| compound | space group | theory | remark | result |
|---|---|---|---|---|
| Ra2OsO5(OH) | Cm, No. 8 | DFT-HSE06 | - | size of the largest magnetic moment inside any osmium atomic sphere 0.38 μB; size of the largest magnetic moment inside any oxygen atomic sphere 0.11 μB |
| SrPd2Sb | R-3m, No. 166 | DFT-r2SCAN | - | theoretical bandgap 0.0 eV |
| TiS5 | Cmcm | r2SCAN+rVV10 | - | real relative permittivity (n² − k²) at 633 nm 8.5; imaginary part of the dielectric constant at a wavelength of 633 nm 10 |
| Ba2NiTcO6 | R-3m, No. 166 | r2SCAN+U shifted to the HSE06 gap | - | ordinary refractive index at 589 nm 1.84; RI at 589 nm (along c) 2.07 |
| BaLaCuCoO5 | P4mm, No. 99 | r2SCAN+U | - | closest Co–O contact distance 1.77 Å; closest Cu–O contact distance 1.98 Å; closest La–O contact distance 2.49 Å; closest Ba–O contact distance 2.80 Å |
| FrSbBrF3 | P-1, No. 2 | DFT-r2SCAN | - | hole mass along an axis tilted 10° from [110] 2.8 m0; effective hole mass along a direction 11° from the a axis 16 m0 |
| ScHf2Ru4Al | R-3m, No. 166 | DFT-r2SCAN | - | C11 302 GPa; C12 131 GPa; C13 150 GPa; C33 284 GPa; C44 99.5 GPa; C14 19.1 GPa |
| TlBaO2Br | Cmcm, No. 63 | DFT-r2SCAN | - | heat of formation -1.7 eV/atom |
| Co2Pd3 | R-3m | DFT-r2SCAN | metallic, and in good metals electrons carry most of the heat | K/G 2.56; P-wave velocity V_P 4.98 km/s; v_t 2.52 km/s; average speed of sound 2.83 km/s; θ_D 354 K; κ_min 0.98 W/m·K |
| Co2ZnGa | P4/mmm, No. 123 | DFT-r2SCAN | With all its spins parallel, the crystal lies 30 meV per spin above this order in r2SCAN, which is far less than in the model. So its spins don't follow the model, and none of these values can be relied on | mean Co spin moment together with the spin it induces in its surroundings 0.96 μB |
| Sr5Pd2Sn | I4/mcm, No. 140 | DFT-r2SCAN | - | theoretical band gap including spin-orbit coupling 0.00 eV |
| La3CuSnS7 | P6_3, No. 173 | DFT-HSE06 | - | theoretical bandgap 2.9 eV |
| LaAuZn3 | Cmcm | DFT-r2SCAN | - | density of states at the Fermi level with spin-orbit coupling 0.77 per eV per atom |
| TeSe2 | C2, No. 5 | r2SCAN+rVV10 | - | bulk modulus 22 GPa |
| Ti4ON | I4_1md, No. 109 | DFT-r2SCAN | - | σ_abs/V for a small spherical nanoparticle in water at λ = 400–700 nm 15 μm²/μm³; σ_abs/V for a small spherical nanoparticle in water at λ = 700–1350 nm 5.8 μm²/μm³ |
| Th2TiN4 | Cmce, No. 64 | DFT-r2SCAN | - | absolute value of eQV_zz/h at the titanium nucleus 50.5 MHz; position of the highest-frequency peak in the titanium NQR spectrum 10.8 MHz |